Calculated properties

Formula, Method, Remark, Result
a single Ti adatom on Cu(110), transition-state theory on RPBE with r²SCAN+rVV10's prefactor, "the same calculation in r2SCAN+rVV10 missed its lab check on barriers; the adatom is metastable, as it's lower once it enters or rearranges the surface; the prefactor is assumed, and may be tenfold off; only a scale, as the barrier is under 3 kT", "site-exchange rate per path with a top-layer atom, 100 °C 1.9e+11 s⁻¹; site-exchange rate per path with a top-layer atom, 250 °C 4e+11 s⁻¹; site-exchange rate per path with a top-layer atom, 400 °C 6.1e+11 s⁻¹"
single Cu_ad on Cu-substituted W(110) (top-layer Cu atomic fraction 0.25), transition-state theory on r²SCAN+rVV10, "not checked against measurements; the added element's arrangement is assumed; the prefactor is assumed, and may be tenfold off", "site-exchange rate per path with a top-layer atom, 25 °C 0.020 s⁻¹; site-exchange rate per path with a top-layer atom, 100 °C 14 s⁻¹; site-exchange rate per path with a top-layer atom, 250 °C 23000 s⁻¹; site-exchange rate per path with a top-layer atom, 400 °C 1.4e+06 s⁻¹"
single adatom of Cu on Ta(110) with one quarter of its top-layer sites taken by Co, transition-state theory on PBEsol, "not checked against measurements; the added element's arrangement is assumed; the prefactor is assumed, and may be tenfold off", "site-exchange rate per path with a top-layer atom, 25 °C 0.29 s⁻¹; site-exchange rate per path with a top-layer atom, 100 °C 110 s⁻¹; site-exchange rate per path with a top-layer atom, 250 °C 100000 s⁻¹; site-exchange rate per path with a top-layer atom, 400 °C 4.5e+06 s⁻¹"
isolated Mo adatom on Mo(110) with 0.25 ML of Ir substituted into the surface layer, transition-state theory on RPBE with r²SCAN+rVV10's prefactor, "not checked against measurements; the added element's arrangement is assumed; the prefactor is assumed, and may be tenfold off", "site-exchange rate per path with a top-layer atom, 25 °C 1e-16 s⁻¹; site-exchange rate per path with a top-layer atom, 100 °C 5.4e-11 s⁻¹; site-exchange rate per path with a top-layer atom, 250 °C 0.00018 s⁻¹; site-exchange rate per path with a top-layer atom, 400 °C 0.76 s⁻¹"
one Mo atom adsorbed on two Ag monolayers grown pseudomorphically on Ru(0001), transition-state theory on RPBE, "not checked against measurements; a lower route may have been missed; a lower site may have been missed; the adatom is metastable, as it's lower once it enters or rearranges the surface; the added element's arrangement is assumed; the prefactor is assumed, and may be tenfold off; only a scale, as the barrier is under 3 kT", "site-exchange rate per path with a top-layer atom, 400 °C 8.7e+11 s⁻¹"
single adatom of Mo on Co(0001) with one quarter of its top-layer sites taken by Cu, transition-state theory on r²SCAN+rVV10 with RPBE's prefactor, "not checked against measurements; functionals disagree on its spin; the added element's arrangement is assumed; the prefactor is assumed, and may be tenfold off", "site-exchange rate per path with a top-layer atom, 25 °C 2.2e-11 s⁻¹; site-exchange rate per path with a top-layer atom, 100 °C 1.1e-06 s⁻¹; site-exchange rate per path with a top-layer atom, 250 °C 0.27 s⁻¹; site-exchange rate per path with a top-layer atom, 400 °C 250 s⁻¹"